Simulation summary

Q: What does r2SCAN+SOC give for Co2Pd (Pnma)?
A: The orbital moment per Pd atom (M ∥ c) is 0.027 Bohr magnetons and the orbital moment μL of Pd for b-axis magnetisation is 0.028 Bohr magnetons.

Q: What does r2SCAN+SOC give for VMo₃Se₈ (P6̄m2)?
A: The V orbital moment for magnetization along the a axis is 0.007 Bohr magnetons.

Q: What does r2SCAN+SOC give for AgAuCr₂Se₄ (P6̄m2)?
A: The orbital moment per Cr atom (M ∥ c) is 0.014 Bohr magnetons and the Cr orbital moment for magnetization along the a axis is -0.010 Bohr magnetons.

Q: What does r2SCAN+SOC give for Fe₂Pt₅ (C2/c)?
A: The local orbital moment on Fe with [0.09 0 1] as the spin quantisation axis is 0.070 Bohr magnetons and the orbital moment μL of Fe for b-axis magnetisation is 0.081 Bohr magnetons.

Q: What does r2SCAN+SOC give for V₃Cr₂Au (P4/mmm)?
A: The orbital moment per Cr atom (M ∥ c) is -0.008 Bohr magnetons and the Cr orbital moment for magnetization along the a axis is -0.008 Bohr magnetons.

Task: estimate the r2SCAN+SOC result for Ti₄MnFe (P4/mmm).
Answer: orbital moment per Fe atom (M ∥ c) 0.027 Bohr magnetons and Fe orbital moment for magnetization along the a axis 0.028 Bohr magnetons

Q: What does r2SCAN+SOC give for FeCo₃Ga₂ (P4/mmm)?
A: The orbital moment per Fe atom (M ∥ c) is 0.048 Bohr magnetons and the Fe orbital moment for magnetization along the a axis is 0.045 Bohr magnetons.

Q: What does r2SCAN+SOC give for Rh₂MnIn (P4/mmm)?
A: The orbital moment per Rh atom (M ∥ c) is 0.000 Bohr magnetons, the orbital moment per Mn atom (M ∥ c) is 0.018 Bohr magnetons, the Rh orbital moment for magnetization along the a axis is 0.006 Bohr magnetons and the Mn orbital moment for magnetization along the a axis is 0.018 Bohr magnetons.

Task: estimate the r2SCAN+SOC result for Fe5O4F8 (Cmmm).
Answer: orbital moment μL of O for b-axis magnetisation 0.002 Bohr magnetons and orbital moment per O atom (M ∥ c) -0.001 Bohr magnetons

Q: What does r2SCAN+SOC give for Ti₂Co₃In (P4/mmm)?
A: The orbital moment per Ti atom (M ∥ c) is 0.001 Bohr magnetons and the Ti orbital moment for magnetization along the a axis is -0.002 Bohr magnetons.

Q: What does r2SCAN+SOC give for SrFeN₃ (Cmcm)?
A: The orbital moment μL of Fe for b-axis magnetisation is 0.022 Bohr magnetons and the Fe orbital moment for magnetization along the a axis is 0.015 Bohr magnetons.

Q: What does r2SCAN+SOC give for CaMnAgP (P4/nmm)?
A: The orbital moment per Mn atom (M ∥ c) is 0.012 Bohr magnetons and the Mn orbital moment for magnetization along the a axis is 0.018 Bohr magnetons.

Task: estimate the r2SCAN+SOC result for CaFeCoAs2 (I-4m2).
Answer: orbital magnetic moment of iron with spins along [1 1̄ 0] 0.080 Bohr magnetons and orbital moment per Fe atom (M ∥ c) 0.053 Bohr magnetons

Task: estimate the r2SCAN+SOC result for ScFe3Si2 (P6/mmm).
Answer: orbital moment per Fe atom (M ∥ c) 0.048 Bohr magnetons and Fe orbital moment for magnetization along the a axis 0.045 Bohr magnetons

Task: estimate the r2SCAN+SOC result for Ti2Mn2Ir2GaGe (P-4m2).
Answer: orbital moment per Mn atom (M ∥ c) 0.044 Bohr magnetons, Mn orbital moment for magnetization along the a axis 0.026 Bohr magnetons and Ir orbital moment for magnetization along the a axis -0.006 Bohr magnetons

Task: estimate the r2SCAN+SOC result for Mn₂PdZn₉ (C2/m).
Answer: orbital moment μL of Mn for b-axis magnetisation 0.011 Bohr magnetons and local orbital moment on Mn with [1 0 0.94] as the spin quantisation axis 0.008 Bohr magnetons

Task: estimate the r2SCAN+SOC result for ZnCrSnSe₄ (Imma).
Answer: orbital moment per Cr atom (M ∥ c) -0.006 Bohr magnetons and Cr orbital moment for magnetization along the a axis -0.003 Bohr magnetons

Task: estimate the r2SCAN+SOC result for MgRuNbO6 (P42nm).
Answer: orbital moment per Ru atom (M ∥ c) -0.012 Bohr magnetons and Ru orbital moment for magnetization along the a axis -0.018 Bohr magnetons

Task: estimate the r2SCAN+SOC result for SrLaFeO₄ (I4mm).
Answer: orbital moment per Fe atom (M ∥ c) 0.017 Bohr magnetons and orbital magnetic moment of iron with spins along [110] 0.017 Bohr magnetons

Q: What does r2SCAN+SOC give for FePd9Au2 (P4/mmm)?
A: The orbital moment per Fe atom (M ∥ c) is 0.060 Bohr magnetons and the Fe orbital moment for magnetization along the a axis is 0.063 Bohr magnetons.

Task: estimate the r2SCAN+SOC result for RuHCl6 (C2/m).
Answer: local orbital moment on Ru with [1 0 −0.97] as the spin quantisation axis 0.025 Bohr magnetons and local orbital moment on Ru with [0.95 0 1] as the spin quantisation axis 0.012 Bohr magnetons

Task: estimate the r2SCAN+SOC result for TaVRh₂ (P4/mmm).
Answer: orbital moment per V atom (M ∥ c) 0.015 Bohr magnetons

Task: estimate the r2SCAN+SOC result for GaCrAsO₆ (P4₂nm).
Answer: Cr orbital moment for magnetization along the a axis -0.029 Bohr magnetons

Q: What does r2SCAN+SOC give for Ti₂V₂O₇ (C2/m)?
A: The local orbital moment on V with [−0.11 0 1] as the spin quantisation axis is -0.035 Bohr magnetons.

Task: estimate the r2SCAN+SOC result for Mg₃VBr₈ (R3̄m).
Answer: local orbital moment on V with [−0.17 −0.35 1] as the spin quantisation axis -0.006 Bohr magnetons

Task: estimate the r2SCAN+SOC result for MnRh₃Al₄ (Pmmm).
Answer: Mn orbital moment for magnetization along the a axis 0.009 Bohr magnetons and orbital moment per Mn atom (M ∥ c) 0.027 Bohr magnetons

Q: What does r2SCAN+SOC give for ThCr2Si2-type LaCo₂P₂?
A: The orbital moment per Co atom (M ∥ c) is 0.014 Bohr magnetons and the Co orbital moment for magnetization along the a axis is 0.016 Bohr magnetons.

Task: estimate the r2SCAN+SOC result for Cu2MnGeTe2S2 (C2).
Answer: local orbital moment on Mn with [0.56 −0.05 1] as the spin quantisation axis 0.021 Bohr magnetons and local orbital moment on Mn with [−0.02 1 0.16] as the spin quantisation axis 0.011 Bohr magnetons

Task: estimate the r2SCAN+SOC result for TiNi₂Pd₃ (Cmmm).
Answer: orbital moment per Ti atom (M ∥ c) -0.007 Bohr magnetons, orbital moment per Ni atom (M ∥ c) 0.038 Bohr magnetons and Ni orbital moment for magnetization along the a axis 0.054 Bohr magnetons

Task: estimate the r2SCAN+SOC result for Fe₁₄CoZn (Cmmm).
Answer: orbital moment per Zn atom (M ∥ c) -0.002 Bohr magnetons and orbital moment μL of Zn for b-axis magnetisation -0.002 Bohr magnetons

Task: estimate the r2SCAN+SOC result for YCoGe (P4/nmm).
Answer: orbital magnetic moment of yttrium with spins along [1 1̄ 0] -0.008 Bohr magnetons, orbital magnetic moment of yttrium with spins along [110] -0.010 Bohr magnetons and orbital magnetic moment of cobalt with spins along [110] 0.067 Bohr magnetons

Q: What does r2SCAN+SOC give for iron antimonate (I4̄m2)?
A: The orbital moment per Fe atom (M ∥ c) is 0.018 Bohr magnetons and the orbital magnetic moment of iron with spins along [110] is 0.015 Bohr magnetons.